Simulation summary

Within r²SCAN+rVV10, an adsorbed tungsten cluster of 5 atoms on clean monoclinic WO3(001) (lowest heaped or upright form) (remark: may include a change of the surface itself) is found to have a minimum W–W distance within the cluster of 2.41 Å, a closest contact with a surface O atom of 1.84 Å, a Q_Bader of the cluster of 3.14 e, a Hirshfeld-partitioned net spin moment on the supported cluster of 1.0 μB and an adhesion energy of the cluster to the support, without cluster relaxation energy (positive = attractive) of 12.28 eV.